DFT results

| Crystal | Symmetry | Case | Theory | Remark | Result |
|---|---|---|---|---|---|
| orthorhombic Ba2Si3Ge | Imm2, no. 44 | under uniaxial strain of -1.5% in the [010] direction | GGA-PBEsol | - | DOS near E_F (about ±0.2 eV) 0.315 states/eV per atom; strain energy 1.058 meV per atom; σ (uniaxial, tension positive) -0.825 GPa |
| hexagonal MoTaS4 | P-6m2, no. 187 | - | TPSS | - | DOS near E_F (about ±0.2 eV) 0.386 states/eV per atom |
| tetragonal Cu2Mg | I4/mmm, no. 139 | under uniaxial strain of -1.5% in the [100] direction | WC | - | DOS near E_F (about ±0.2 eV) 0.308 states/eV per atom; average Fermi velocity 10.52 10⁵ m/s; σ (uniaxial, tension positive) -0.268 GPa |
| cubic nickel oxide (NiO) | Fm-3m, no. 225 | - | r²SCAN | doubtful | DOS near E_F (about ±0.2 eV) 0.880 states/eV per atom; average Fermi velocity 4.248 10⁵ m/s |